Relaxed structures from a DFT study of a regular O atom near the interface of amorphous SiO2 on rutile SnO2(101)

They can include metastable forms and reference structures, such as a clean host or a free molecule. Learned potentials proposed many of the starting structures, and made any amorphous part.

A reaction's end (HO180Si40Sn50, charge +1), relaxed in r2SCAN:
271
Lattice="12.4198 0 0 1.6496 10.9909 0 0 0 26.076" pbc="T T T"
O 2.356 5.255 0.034
O 5.024 1.39 0.224
O 7.301 2.317 0.232
O 8.552 7.927 0.311
O 6 6.493 0.417
O 2.201 0.201 0.557
Sn 0.321 1.33 0.735
O 10.805 8.797 0.704
O 13.894 10.324 0.809
Sn 1.18 6.437 1.059
Sn 6.75 0.49 1.239
Sn 10.157 6.895 1.237
Sn 6.65 8.197 1.166
Sn 3.249 9.394 1.242
Sn 3.268 1.742 1.298
Sn 8.517 3.717 1.287
Sn 5.069 5.038 1.269
Sn 11.976 10.377 1.312
O 10.911 1.271 1.85
O 11.883 6.345 2.05
O 3.848 3.516 2.059
O 6.679 4.134 2.11
O 8.986 5.524 2.089
O 2.036 7.899 2.053
O 4.851 8.577 2.116
O 7.308 9.991 2.087
O 10.145 10.881 2.144
O 1.335 2.018 2.302
O 1.591 5.201 2.919
O 6.211 1.392 3.01
O 8.682 2.742 3.009
O 11.401 3.674 3.037
O 4.392 5.846 3.023
O 9.699 7.921 3.04
O 3.501 0.755 3.09
O 6.921 7.325 3.077
O 12.203 9.455 3.098
O 2.734 10.144 3.182
Sn 10.516 2.092 3.785
Sn 3.224 4.346 3.845
Sn 12.186 5.296 3.842
Sn 6.838 3.159 3.907
Sn 8.58 6.474 3.937
Sn 5.064 7.603 3.906
Sn 1.521 8.683 3.921
Sn 10.327 9.738 3.894
Sn 6.789 10.844 3.907
Sn 1.633 0.964 3.988
O 9.341 0.553 4.688
O 12.129 1.2 4.722
O 4.961 3.47 4.705
O 7.457 4.949 4.74
O 10.304 5.699 4.737
O 12.78 7.147 4.691
O 3.187 7.819 4.733
O 8.476 10.015 4.737
O 2.186 2.806 4.763
O 5.635 9.379 4.773
O 4.635 0.716 5.73
O 7.079 2.236 5.714
O 9.926 2.898 5.661
O 12.419 4.462 5.728
O 2.804 5.141 5.713
O 5.279 6.65 5.727
O 10.575 8.819 5.727
O 1.823 0.081 5.813
O 8.088 7.302 5.761
O 13.427 9.484 5.756
Sn 8.806 1.394 6.484
Sn 5.192 2.532 6.535
Sn 10.531 4.68 6.491
Sn 12.269 7.955 6.512
Sn 12.343 0.309 6.568
Sn 1.671 3.641 6.569
Sn 6.941 5.791 6.56
Sn 3.409 6.92 6.556
Sn 8.711 9.077 6.571
Sn 5.158 10.211 6.608
O 8.655 4.956 7.341
O 10.471 0.557 7.383
O 0.536 2.108 7.4
O 3.349 2.809 7.431
O 5.802 4.308 7.414
O 11.148 6.465 7.397
O 1.534 7.171 7.399
O 3.993 8.703 7.418
O 6.854 9.373 7.423
O 9.322 10.874 7.358
O 5.442 1.554 8.334
O 8.289 2.2 8.348
O 10.761 3.727 8.313
O 2.974 0.054 8.415
O 1.152 4.476 8.389
O 3.63 5.991 8.383
O 6.477 6.655 8.38
O 8.967 8.168 8.42
O 11.795 8.811 8.379
O 1.813 10.396 8.426
Sn 8.897 3.992 9.105
Sn 7.119 0.693 9.159
Sn 3.608 1.861 9.236
Sn 12.46 2.941 9.203
Sn 5.303 5.199 9.236
Sn 1.78 6.273 9.227
Sn 10.671 7.321 9.187
Sn 7.067 8.429 9.24
Sn 12.342 10.613 9.194
Sn 3.495 9.53 9.259
O 7.064 4.411 10.007
O 9.578 5.763 9.975
O 11.292 1.406 10.054
O 1.734 2.161 10.123
O 2.32 8.065 10.123
O 5.191 8.692 10.066
O 7.74 10.174 10.089
O 10.486 10.88 10.069
O 4.322 3.614 10.16
O 12.348 6.564 10.17
O 3.784 0.78 10.938
O 6.497 1.605 10.886
O 11.812 3.824 10.93
O 2.056 5.197 10.942
O 9.073 3.154 10.976
O 4.79 6.073 11.026
O 7.344 7.43 11.028
O 10.116 8.098 11.114
O 12.55 9.679 11.054
O 2.936 10.379 11.118
Sn 7.124 3.307 11.685
Sn 8.992 6.528 11.704
Sn 10.68 2.277 11.775
Sn 5.432 0.024 11.897
Sn 1.991 1.11 11.89
Sn 3.718 4.519 11.945
Sn 12.666 5.457 11.871
Sn 10.7 9.899 11.875
Sn 5.438 7.85 11.961
Sn 1.769 8.942 11.974
O 12.567 1.73 12.647
O 6.25 9.463 12.694
O 9.044 10.803 12.708
O 9.641 0.838 12.816
O 3.185 2.772 12.819
O 5.669 4.213 12.817
O 7.935 5.256 12.788
O 10.701 5.754 12.789
O 3.5 8.08 12.775
O 1.234 7.048 12.9
O 0.994 4.21 13.224
O 7.791 2.576 13.354
O 5.25 1.232 13.478
Si 8.126 1.042 13.572
O 10.973 3.385 13.579
O 3.387 5.514 13.619
O 5.938 6.839 13.604
O 2.617 0.578 13.701
Si 6.507 5.373 13.676
Si 2.731 6.948 13.725
O 11.043 9.198 13.682
Si 12.584 2.963 13.756
O 13.636 9.644 13.78
Si 3.788 1.678 13.974
Si 10.591 4.973 14.287
Si 12.302 9.459 14.67
O 10.121 6.758 15.004
O 7.915 0.795 15.127
O 9.324 4.39 15.054
H 9.176 6.916 15.117
O 0.443 2.392 15.195
O 6.799 4.952 15.199
O 11.965 5.069 15.165
O 2.725 7.479 15.238
O 3.877 2.182 15.508
O 12.206 8.177 15.725
O 12.098 10.678 15.723
Si 8.086 4.497 16.079
Si 10.961 7.402 16.345
Si 7.545 1.454 16.57
Si 12.433 2.278 16.747
O 7.864 3.043 16.703
Si 12.527 5.19 16.709
O 1.534 5.857 16.843
Si 2.734 6.925 16.758
O 5.978 1.236 16.913
O 10.917 1.819 17.017
Si 4.61 2.127 16.961
O 8.454 5.671 17.128
O 4.039 6.032 17.07
Si 10.168 0.383 17.156
O 9.746 8.041 17.176
O 1.06 1.225 17.303
O 5.087 3.632 17.331
O 11.455 6.222 17.333
O 12.549 3.753 17.405
O 8.604 0.662 17.505
O 2.593 8.167 17.801
Si 8.815 6.98 18.032
O 3.57 1.541 18.064
Si 4.713 4.991 18.102
O 7.509 7.842 18.333
O 12.418 10.533 18.398
Si 2.088 1.049 18.524
O 5.035 8.273 18.543
O 5.971 5.774 18.769
O 3.708 10.466 18.839
Si 3.591 8.869 18.898
Si 6.196 7.351 19.119
O 3.762 4.543 19.325
O 9.487 6.514 19.398
O 1.495 1.949 19.744
Si 12.456 10.566 20.018
O 3.207 8.482 20.41
O 12.119 0.356 20.547
O 12.499 9.05 20.538
O 9.51 0.355 20.599
O 6.359 7.565 20.704
Si 0.39 1.759 20.935
Si 3.859 4.575 20.933
Si 9.766 6.317 20.971
O 11.686 2.919 21.207
O 9.806 4.748 21.276
O 1.372 6.892 21.317
O 11.195 6.922 21.333
O 2.516 3.847 21.432
O 3.905 6.112 21.396
O 7.943 9.569 21.414
Si 2.907 7.366 21.54
O 5.774 1.24 21.628
O 5.128 3.782 21.601
Si 12.49 7.81 21.563
Si 7.407 8.076 21.82
O 8.633 7.034 21.861
Si 9.315 0.85 22.134
Si 10.467 3.552 22.108
O 1.227 1.736 22.331
O 9.281 2.454 22.256
Si 8.065 10.904 22.326
Si 5.191 2.452 22.538
O 7.964 0.197 22.704
Si 2.284 2.898 22.71
O 10.651 0.39 22.927
O 3.053 7.956 23.015
O 3.69 2.21 23.126
O 12.523 8.338 23.09
O 6.693 8.161 23.269
O 10.895 4.093 23.594
O 4.674 9.86 23.694
O 7.184 10.667 23.658
O 1.741 3.94 23.819
O 6.136 2.486 23.876
O 2.115 10.268 23.868
Si 3.272 9.146 24.075
Si 6.183 9.473 24.114
Si 11.542 0.065 24.219
O 10.303 8.441 24.384
Si 11.953 8.419 24.583
O 11.808 1.407 25.077
O 12.189 10.03 25.082
Si 10.834 4.429 25.186
Si 1.53 4.038 25.393
Si 5.87 2.59 25.462
O 10.337 5.904 25.587
O 12.737 7.417 25.569
O 3.261 8.497 25.554
O 5.103 3.962 25.691
Si 9.543 9.037 25.678
O 6.255 9.323 25.692
O 9.056 10.541 25.685
O 12.378 4.276 25.779
O 1.938 2.598 26.003
O 9.84 3.4 25.978

A reaction's end (HO180Si40Sn50, charge +1), relaxed in r2SCAN:
271
Lattice="12.4198 0 0 1.6496 10.9909 0 0 0 26.076" pbc="T T T"
O 2.351 5.254 0.035
O 5.022 1.388 0.222
O 7.297 2.317 0.234
O 8.554 7.927 0.312
O 5.998 6.489 0.417
O 2.198 0.202 0.558
Sn 0.317 1.332 0.734
O 10.805 8.798 0.705
O 13.89 10.326 0.811
Sn 1.174 6.44 1.053
Sn 6.746 0.489 1.236
Sn 10.154 6.895 1.235
Sn 6.647 8.196 1.159
Sn 3.245 9.395 1.243
Sn 3.264 1.742 1.296
Sn 8.515 3.715 1.285
Sn 5.066 5.035 1.269
Sn 11.972 10.378 1.31
O 10.906 1.273 1.85
O 11.88 6.345 2.049
O 3.845 3.515 2.061
O 6.676 4.134 2.112
O 8.984 5.522 2.089
O 2.031 7.899 2.052
O 4.849 8.576 2.113
O 7.299 9.991 2.081
O 10.14 10.882 2.145
O 1.331 2.018 2.303
O 1.586 5.202 2.923
O 6.205 1.389 3.01
O 8.677 2.742 3.009
O 11.395 3.675 3.039
O 4.389 5.844 3.024
O 9.695 7.92 3.041
O 3.494 0.755 3.09
O 6.917 7.324 3.075
O 12.199 9.46 3.099
O 2.731 10.144 3.184
Sn 10.51 2.092 3.785
Sn 3.217 4.345 3.845
Sn 12.181 5.297 3.843
Sn 6.831 3.156 3.906
Sn 8.575 6.471 3.935
Sn 5.06 7.6 3.904
Sn 1.515 8.683 3.92
Sn 10.321 9.74 3.893
Sn 6.781 10.842 3.903
Sn 1.627 0.964 3.989
O 9.333 0.556 4.693
O 12.123 1.202 4.724
O 4.954 3.469 4.707
O 7.453 4.945 4.743
O 10.298 5.701 4.741
O 12.773 7.15 4.692
O 3.183 7.819 4.731
O 8.466 10.011 4.731
O 2.181 2.805 4.768
O 5.63 9.375 4.774
O 4.628 0.711 5.73
O 7.07 2.237 5.718
O 9.918 2.905 5.662
O 12.41 4.464 5.73
O 2.798 5.141 5.715
O 5.274 6.649 5.73
O 10.564 8.817 5.725
O 1.818 0.081 5.815
O 8.079 7.295 5.761
O 13.42 9.489 5.754
Sn 8.8 1.404 6.488
Sn 5.18 2.527 6.535
Sn 10.522 4.684 6.496
Sn 12.259 7.964 6.51
Sn 12.336 0.311 6.569
Sn 1.663 3.643 6.573
Sn 6.934 5.783 6.561
Sn 3.401 6.921 6.552
Sn 8.697 9.071 6.564
Sn 5.152 10.205 6.609
O 9.318 10.868 7.345
O 10.465 0.569 7.386
O 0.527 2.11 7.403
O 3.34 2.81 7.44
O 5.792 4.304 7.422
O 8.645 4.958 7.357
O 11.142 6.47 7.399
O 1.526 7.178 7.393
O 3.984 8.701 7.422
O 6.847 9.364 7.43
O 5.428 1.54 8.33
O 10.747 3.732 8.319
O 2.967 0.048 8.416
O 8.271 2.202 8.36
O 1.137 4.482 8.387
O 3.616 5.99 8.381
O 6.47 6.645 8.389
O 8.959 8.163 8.417
O 11.787 8.825 8.376
O 1.805 10.407 8.431
Sn 7.108 0.663 9.14
Sn 8.891 3.997 9.126
Sn 3.595 1.849 9.242
Sn 12.449 2.942 9.206
Sn 5.281 5.197 9.236
Sn 1.762 6.283 9.217
Sn 10.668 7.332 9.184
Sn 7.068 8.405 9.247
Sn 12.335 10.632 9.2
Sn 3.485 9.534 9.261
O 7.043 4.424 10.029
O 9.563 5.783 9.997
O 11.269 1.428 10.075
O 1.726 2.168 10.127
O 2.315 8.068 10.124
O 5.192 8.681 10.064
O 7.731 10.146 10.091
O 10.473 10.885 10.064
O 4.325 3.602 10.174
O 12.34 6.582 10.169
O 3.76 0.771 10.946
O 6.451 1.563 10.854
O 11.795 3.851 10.911
O 2.035 5.201 10.925
O 9.038 3.177 11.005
O 4.763 6.071 11.025
O 12.548 9.693 11.049
O 7.34 7.378 11.068
O 10.114 8.142 11.099
O 2.932 10.383 11.12
Sn 7.044 3.246 11.641
Sn 9.034 6.58 11.736
Sn 10.679 2.326 11.809
Sn 1.963 1.122 11.909
Sn 3.668 4.516 11.935
Sn 12.651 5.462 11.864
Sn 10.709 9.929 11.886
Sn 7.057 10.989 11.894
Sn 5.404 7.848 11.954
Sn 1.758 8.953 11.977
O 12.57 1.774 12.665
O 6.247 9.436 12.699
O 9.03 10.817 12.694
O 9.616 0.868 12.806
O 3.172 2.773 12.827
O 5.646 4.223 12.797
O 10.69 5.758 12.761
O 3.486 8.083 12.771
O 7.93 5.269 12.918
O 1.228 7.049 12.9
O 0.994 4.234 13.219
O 7.742 2.593 13.332
O 5.25 1.245 13.449
Si 8.105 1.056 13.56
O 10.959 3.415 13.578
O 3.393 5.521 13.614
O 5.882 6.848 13.611
O 2.633 0.563 13.697
H 8.522 4.778 13.656
Si 6.364 5.372 13.738
Si 2.72 6.953 13.727
O 11.062 9.218 13.68
Si 12.554 3.015 13.799
O 13.648 9.659 13.777
Si 3.789 1.674 13.972
Si 10.626 5.187 14.388
Si 12.316 9.474 14.683
O 9.198 4.468 14.834
O 10.266 6.681 14.999
O 7.91 0.806 15.111
O 0.481 2.369 15.199
O 6.724 4.933 15.231
O 11.996 4.879 15.232
O 2.738 7.484 15.237
O 3.902 2.177 15.503
O 12.117 10.729 15.698
O 12.244 8.224 15.753
Si 8.079 4.532 16.052
Si 10.981 7.372 16.277
Si 7.572 1.469 16.557
O 7.927 3.056 16.635
Si 12.478 2.271 16.756
Si 12.572 5.159 16.759
O 1.586 5.826 16.83
Si 2.758 6.923 16.757
O 6.01 1.261 16.918
O 10.951 1.843 17.028
Si 4.628 2.128 16.963
Si 10.197 0.405 17.145
O 8.524 5.637 17.112
O 4.079 6.044 17.052
O 9.81 8.039 17.161
O 1.083 1.187 17.303
O 5.095 3.634 17.331
O 11.518 6.226 17.325
O 8.633 0.69 17.493
O 12.639 3.723 17.464
O 2.618 8.158 17.808
Si 8.861 6.991 17.976
O 3.591 1.533 18.062
Si 4.734 5.001 18.095
O 7.528 7.827 18.246
O 12.439 10.545 18.385
Si 2.111 1.035 18.526
O 5.062 8.264 18.533
O 6.009 5.765 18.747
Si 3.623 8.858 18.901
O 3.744 10.455 18.855
Si 6.243 7.346 19.077
O 3.781 4.575 19.324
O 9.471 6.525 19.379
O 1.519 1.944 19.74
Si 12.474 10.568 20.003
O 3.243 8.472 20.415
O 12.129 0.366 20.539
O 12.535 9.055 20.526
O 9.521 0.345 20.591
O 6.423 7.559 20.66
Si 0.406 1.766 20.925
Si 3.878 4.583 20.933
Si 9.782 6.324 20.941
O 11.706 2.93 21.199
O 9.821 4.755 21.255
O 1.395 6.891 21.314
O 11.221 6.919 21.287
O 2.534 3.851 21.425
O 3.929 6.112 21.421
O 7.969 9.576 21.402
Si 2.928 7.365 21.546
Si 12.508 7.808 21.543
O 5.787 1.242 21.625
O 5.144 3.78 21.594
Si 7.44 8.078 21.798
O 8.674 7.047 21.863
Si 9.329 0.852 22.121
Si 10.478 3.559 22.091
O 9.296 2.457 22.232
O 1.24 1.741 22.325
Si 8.082 10.906 22.319
Si 5.202 2.453 22.533
O 7.979 0.206 22.702
Si 2.297 2.902 22.702
O 10.663 0.396 22.92
O 3.055 7.96 23.02
O 3.701 2.213 23.122
O 12.518 8.332 23.075
O 6.697 8.162 23.235
O 10.891 4.097 23.584
O 7.198 10.662 23.648
O 4.683 9.861 23.69
O 1.751 3.941 23.815
O 6.142 2.487 23.876
O 2.124 10.274 23.872
Si 3.28 9.151 24.076
Si 6.194 9.466 24.095
Si 11.546 0.066 24.214
O 10.303 8.441 24.382
Si 11.955 8.419 24.569
O 11.804 1.407 25.078
O 12.193 10.027 25.072
Si 10.83 4.43 25.176
Si 1.528 4.038 25.387
Si 5.868 2.589 25.459
O 10.336 5.905 25.585
O 12.737 7.418 25.562
O 3.267 8.502 25.555
O 5.098 3.959 25.692
Si 9.544 9.037 25.677
O 6.269 9.309 25.674
O 9.06 10.542 25.686
O 12.375 4.275 25.768
O 1.933 2.599 26.003
O 9.835 3.403 25.972

A reaction's end (HO180Si40Sn50, charge +1), relaxed in HSE06:
271
Lattice="12.4198 0 0 1.6496 10.9909 0 0 0 26.076" pbc="T T T"
O 2.284 5.24 0.038
O 5.003 1.395 0.272
O 7.28 2.302 0.278
O 8.556 7.93 0.36
O 5.997 6.482 0.468
O 2.183 0.197 0.596
O 10.812 8.789 0.73
Sn 0.307 1.308 0.758
O 13.877 10.313 0.843
Sn 1.159 6.443 1.068
Sn 6.64 8.193 1.182
Sn 6.74 0.482 1.271
Sn 3.241 1.744 1.326
Sn 8.509 3.707 1.318
Sn 5.087 5.024 1.316
Sn 10.15 6.885 1.258
Sn 3.236 9.386 1.258
Sn 11.968 10.366 1.348
O 10.901 1.254 1.877
O 3.829 3.517 2.079
O 6.682 4.115 2.145
O 8.979 5.515 2.106
O 11.874 6.319 2.057
O 2.019 7.893 2.062
O 4.837 8.561 2.123
O 7.282 9.994 2.101
O 10.134 10.855 2.167
O 1.316 1.989 2.324
O 6.216 1.375 3.041
O 8.681 2.736 3.032
O 1.585 5.201 2.95
O 4.395 5.831 3.049
O 3.492 0.758 3.112
O 11.399 3.659 3.078
O 6.916 7.328 3.096
O 9.701 7.904 3.063
O 12.196 9.448 3.126
O 2.729 10.128 3.2
Sn 10.515 2.08 3.807
Sn 6.839 3.144 3.934
Sn 3.215 4.34 3.862
Sn 12.185 5.284 3.856
Sn 8.576 6.465 3.949
Sn 5.061 7.598 3.916
Sn 1.518 8.672 3.936
Sn 10.32 9.726 3.913
Sn 6.78 10.838 3.922
Sn 1.626 0.951 4.005
O 9.333 0.546 4.701
O 12.125 1.18 4.737
O 4.961 3.451 4.717
O 7.451 4.945 4.748
O 10.3 5.683 4.743
O 12.773 7.145 4.699
O 3.185 7.804 4.737
O 8.469 9.997 4.744
O 2.177 2.8 4.773
O 5.623 9.378 4.778
O 4.637 0.702 5.744
O 7.08 2.23 5.733
O 9.929 2.881 5.676
O 12.419 4.462 5.74
O 2.81 5.128 5.727
O 5.281 6.654 5.735
O 10.573 8.817 5.741
O 1.819 0.076 5.824
O 8.094 7.288 5.77
O 13.431 9.471 5.767
Sn 8.808 1.38 6.492
Sn 5.19 2.522 6.542
Sn 10.531 4.671 6.491
Sn 12.27 7.949 6.516
Sn 12.341 0.297 6.577
Sn 1.671 3.633 6.575
Sn 6.942 5.784 6.561
Sn 3.412 6.913 6.556
Sn 8.71 9.068 6.575
Sn 5.154 10.203 6.612
O 8.655 4.937 7.334
O 10.473 0.538 7.388
O 0.533 2.101 7.401
O 3.349 2.792 7.43
O 5.799 4.306 7.407
O 11.145 6.466 7.391
O 1.538 7.159 7.394
O 3.987 8.701 7.417
O 6.853 9.357 7.416
O 9.318 10.866 7.359
O 5.446 1.555 8.339
O 10.764 3.724 8.308
O 2.98 0.041 8.417
O 8.299 2.179 8.35
O 1.162 4.462 8.389
O 3.638 5.994 8.379
O 6.485 6.643 8.377
O 8.97 8.169 8.421
O 11.803 8.801 8.384
O 1.812 10.395 8.433
Sn 8.903 3.975 9.091
Sn 7.124 0.682 9.155
Sn 3.61 1.853 9.232
Sn 12.462 2.93 9.195
Sn 5.31 5.19 9.224
Sn 1.789 6.269 9.214
Sn 10.677 7.316 9.176
Sn 7.065 8.425 9.228
Sn 12.344 10.605 9.198
Sn 3.496 9.526 9.256
O 9.579 5.76 9.947
O 7.072 4.386 9.986
O 11.288 1.401 10.052
O 1.737 2.148 10.114
O 4.324 3.614 10.141
O 12.358 6.55 10.147
O 2.32 8.068 10.114
O 5.191 8.681 10.05
O 7.732 10.174 10.072
O 10.49 10.852 10.065
O 3.787 0.788 10.933
O 6.521 1.587 10.884
O 11.823 3.814 10.909
O 2.076 5.205 10.923
O 9.086 3.144 10.957
O 4.806 6.064 11.005
O 7.348 7.436 11.005
O 10.119 8.084 11.116
O 12.554 9.669 11.062
O 2.944 10.376 11.118
Sn 7.139 3.296 11.666
Sn 8.98 6.514 11.66
Sn 10.685 2.276 11.77
Sn 12.687 5.442 11.834
Sn 5.432 0.017 11.879
Sn 1.992 1.115 11.882
Sn 3.737 4.516 11.925
Sn 5.442 7.845 11.939
Sn 10.71 9.882 11.873
Sn 1.782 8.938 11.967
O 12.565 1.742 12.632
O 7.948 5.244 12.736
O 10.736 5.776 12.735
O 6.247 9.459 12.654
O 9.061 10.771 12.702
O 9.645 0.809 12.803
O 3.212 2.775 12.798
O 5.694 4.211 12.784
O 3.506 8.075 12.759
O 1.248 7.046 12.877
O 1.007 4.196 13.178
O 7.816 2.56 13.32
O 5.26 1.219 13.453
O 10.97 3.413 13.544
Si 8.127 1.027 13.554
Si 6.534 5.374 13.641
O 3.394 5.511 13.585
O 5.949 6.829 13.558
O 2.627 0.594 13.682
Si 12.572 2.981 13.742
Si 2.739 6.941 13.704
O 11.079 9.1 13.685
O 13.633 9.641 13.772
Si 3.806 1.683 13.954
H 10.529 7.573 14.224
Si 10.643 5.048 14.257
Si 12.329 9.47 14.696
O 10.295 6.856 14.874
O 9.377 4.516 15.043
O 7.903 0.789 15.105
O 12.034 5.017 15.121
O 0.432 2.371 15.164
O 6.824 4.961 15.158
O 2.73 7.457 15.221
O 3.904 2.184 15.487
O 12.088 10.722 15.692
O 12.228 8.242 15.803
Si 8.118 4.55 16.04
Si 10.969 7.407 16.336
Si 7.561 1.49 16.536
O 7.91 3.07 16.615
Si 12.465 2.27 16.725
Si 12.54 5.178 16.677
Si 2.729 6.947 16.756
O 6.002 1.281 16.906
Si 4.621 2.147 16.949
O 1.501 5.917 16.866
O 10.958 1.816 17.032
Si 10.173 0.402 17.148
O 8.442 5.667 17.147
O 4.006 6.035 17.098
O 9.764 8.04 17.165
O 1.101 1.223 17.268
O 5.073 3.655 17.323
O 11.405 6.163 17.258
O 12.604 3.746 17.372
O 8.616 0.707 17.479
O 2.613 8.212 17.769
Si 8.816 6.99 18.004
O 3.585 1.55 18.051
Si 4.714 5.005 18.115
O 7.52 7.866 18.302
O 12.387 10.53 18.39
Si 2.103 1.064 18.511
O 5.051 8.309 18.515
O 5.971 5.808 18.749
Si 3.607 8.891 18.881
O 3.718 10.488 18.855
Si 6.209 7.382 19.088
O 3.806 4.545 19.362
O 9.485 6.537 19.379
O 1.483 1.973 19.711
Si 12.442 10.578 20.01
O 3.219 8.467 20.381
O 12.091 0.401 20.515
O 9.494 0.346 20.606
O 12.515 9.075 20.553
O 6.37 7.594 20.672
Si 0.383 1.79 20.907
Si 9.764 6.34 20.947
Si 3.873 4.589 20.969
O 11.691 2.954 21.207
O 9.802 4.773 21.263
O 1.373 6.917 21.327
O 11.197 6.942 21.301
O 3.9 6.126 21.427
O 7.938 9.595 21.412
O 2.524 3.862 21.45
Si 2.909 7.386 21.539
Si 12.485 7.825 21.566
O 5.76 1.257 21.659
O 5.129 3.801 21.658
O 8.638 7.063 21.838
Si 7.406 8.097 21.797
Si 9.309 0.859 22.133
Si 10.455 3.573 22.094
O 9.282 2.464 22.223
O 1.228 1.741 22.294
Si 8.059 10.917 22.336
Si 5.178 2.46 22.576
O 7.955 0.22 22.707
Si 2.274 2.896 22.709
O 10.633 0.403 22.947
O 3.052 8 23.002
O 3.672 2.211 23.139
O 12.492 8.329 23.101
O 6.677 8.167 23.238
O 10.844 4.107 23.591
O 4.676 9.873 23.721
O 7.191 10.655 23.669
O 1.709 3.904 23.834
O 6.107 2.479 23.922
O 2.107 10.286 23.882
Si 3.268 9.168 24.083
Si 6.185 9.463 24.112
Si 11.523 0.062 24.234
O 10.289 8.441 24.419
Si 11.939 8.416 24.599
O 11.786 1.387 25.115
O 12.186 10.019 25.096
Si 10.79 4.429 25.183
Si 1.475 4.016 25.402
Si 5.854 2.582 25.507
O 10.323 5.905 25.61
O 12.721 7.413 25.583
O 3.247 8.519 25.56
O 5.11 3.963 25.741
Si 9.543 9.034 25.718
O 6.272 9.281 25.685
O 9.051 10.534 25.73
O 12.324 4.237 25.769
O 1.897 2.591 26.041
O 9.778 3.417 25.972
